First-principles data

BaCuAgGeS3Se (P1), on the lattice of SrCuAgGeS3Se
functional: DFT (PBEsol)
remark: without LO-TO splitting
top zone-centre optical mode: 396 cm-1

Hf3S2Se2Te2 (P3m1), -0.75% (0001) biaxial strain
functional: rVV10
remark: without LO-TO splitting
top zone-centre optical mode: 283 cm-1